Calculated properties

| Compound | Space group | Case | Theory | Result |
|---|---|---|---|---|
| ZrTiO4 | Cmmm | - | DFT (LDA) | hole effective mass (harmonic mean over directions) 1.881 m_e |
| WO2F2 | Pmc21 | +2% biaxial strain in the (100) plane | rev-vdW-DF2 | strain along the (100) plane normal -0.621 % |
| ordered InGa0.5Al0.5O3 | P-6m2 | +3% uniaxial strain along [0001], other dimensions held | DFT-PBE | total energy per atom referenced to zero strain 8.066 meV/atom; uniaxial normal stress (compression negative) 7.755 GPa |
| Y2InHf2N5 | R-3m | - | DFT-PBE | calculated density 8.268 g/cm^3; average nearest-neighbor distance 2.350 Å; unit-cell edge length a 3.346 Å; c 44.72 Å; mean Y-site bond distance (CN = 6) 2.403 Å |